Computed values

Crystal & Symmetry & Case & Method & Result \\
\hline
Sm$_{3}$NiAlS$_{7}$ & P6$_{3}$ & at 600 K & r2SCAN & frequency ω at which the normalized cumulative κ$_{L}$ reaches 50% 35 cm-1; frequency ω at which the normalized cumulative κ$_{L}$ reaches 90% 84 cm-1 \\
BaSrTi2O6 & P4/mmm & holes & r²SCAN + spin-orbit coupling & thermoelectric power (TEP) at room temperature with doping of 1e+18 per cubic centimetre 726 μV/K; thermoelectric power (TEP) at room temperature with doping of 1e+19 per cubic centimetre 528 μV/K; thermoelectric power (TEP) at room temperature with doping of 1e+20 per cubic centimetre 332 μV/K; thermoelectric power (TEP) at room temperature with doping of 1e+21 per cubic centimetre 152 μV/K \\